Simulation summary

Crystal	Space group	Method	Sommerfeld constant γ from r2SCAN [mJ/(mol K²)]
LiAl3	P63/mmc	r²SCAN with the coupling to phonons	4.58
PdIn2Te3	R-3m	r²SCAN with the coupling to phonons	13.21
YRhSi$_3$	I4mm	r²SCAN with the coupling to phonons	4.97